First-principles data

[DFT-PBE] InScYN3 (Cmmm) (remark: doubtful): directionally averaged hole effective mass (harmonic mean) = 0.250 m_e